Simulation summary

* lammerite (Cu3(AsO4)2) (P21/c): r²SCAN elastic stiffness C46 11.3 GPa
* Pb2GeF8 (C2/m): r²SCAN (remark: elastically unstable) elastic stiffness C44 6.7 GPa, elastic stiffness C55 29.7 GPa, elastic stiffness C66 3.3 GPa, elastic stiffness C15 -5.4 GPa, elastic stiffness C25 16.0 GPa, elastic stiffness C35 -1.0 GPa